First-principles data

CsLiAg2Cl6 (I-4m2), at 1.5 GPa | vdW-DF-cx | density of states within about 0.2 eV of the Fermi energy 0.244 states/eV per atom
MnPtPdNi5 (Pmmm) | SevenNet-0 (machine-learned potential) | bulk modulus K 173 GPa